Computed values

TaW3 in P4/mmm by HSE -> lowest optical phonon at the zone centre (negative if imaginary) 154.2 cm⁻¹
Ti3VC2As2 in P3m1 by PET-OMAD-S (machine-learned potential) -> lowest optical phonon at the zone centre (negative if imaginary) 125.5 cm⁻¹
NbRuIrCo in Pmmm, -1.6% biaxial strain in the (001) plane by HSE -> lowest optical phonon at the zone centre (negative if imaginary) 160.3 cm⁻¹
YScInN3 in P3m1 by GGA-PBEsol -> lowest optical phonon at the zone centre (negative if imaginary) 104.1 cm⁻¹, mean electronic relative permittivity 9.373, long-wavelength refractive index (mean over directions) 3.062
Ni2AuIn in P4/mmm by SevenNet-l3i5 (machine-learned potential) -> lowest optical phonon at the zone centre (negative if imaginary) 88.52 cm⁻¹
ZnMoO4 in I41/a, at 8 GPa by GGA-PBEsol -> lowest optical phonon at the zone centre (negative if imaginary) -63.93 cm⁻¹
Mg3Zr2 in R-3m, +3% biaxial strain in the (0001) plane by LDA -> lowest optical phonon at the zone centre (negative if imaginary) 68.02 cm⁻¹
LiAlI4 in I-4 by N12 (remark: doubtful: it relaxed to a cell whose proportions differ from the given one's by over 8%) -> lowest optical phonon at the zone centre (negative if imaginary) 18.43 cm⁻¹, mean electronic relative permittivity 2.937, long-wavelength refractive index (mean over directions) 1.714, birefringence (extraordinary less ordinary index) 0.023